[r2SCAN+rVV10] Pd2Au3In3 in P-62m, (0001) surface: surface energy = 1.24 J/m^2
[DFT-r2SCAN] strontium gallium tantalate in P4/mcc, No. 124: ρ = 7.02 g cm⁻³, decomposition energy (negative if stable) = 33 meV/atom, cohesive energy Ec = 6.16 eV/atom
[r2SCAN+U+rVV10] Fe7Ti5O18 in P1, No. 1: minimum optical vibrational frequency = 118 1/cm
[r2SCAN, from the optical spectrum] Sc4Co3Ru in P4/mmm, No. 123: conduction-electron plasma energy = 2.99 eV
[r2SCAN+rVV10] Al2CS in I-42d, No. 122: E_form = -0.73 eV/atom
[DD-RSH-CAM with spin-orbit coupling] PbZrO4 in P2/c, No. 13: calculated lowest direct band-to-band transition energy minus band gap in DD-RSH-CAM = 0.24 eV
[DFT-r2SCAN] Mg4Pt2GaGe in P4/mmm: shear elastic modulus = 37 GPa, modulus of elasticity in tension = 98 GPa
[r2SCANh] BiInO2 in P6_3/mmc, No. 194: calculated band gap = 0.00 eV
[r2SCAN+rVV10] Sr2SnSe2S2 in Ama2, No. 40: ρ = 4.35 g cm⁻³, decomposition energy (negative if stable) = 2 meV/atom, cohesive energy Ec = 4.29 eV/atom
[DFT-r2SCAN] Y2AgZn16 in R3m, No. 160: bulk modulus B = 96 GPa
[r2SCAN+rVV10] Cs2VAs2 in Ibam, No. 72: atomic volume = 35.2 Å³/atom
[Meep, on r2SCAN] LaRh5Si2 in Immm: wire grid polarizer contrast ratio at 248 nm = 23.2 dB, optical transmission through the wire-grid polarizer (WGP) at 248 nm = 44 %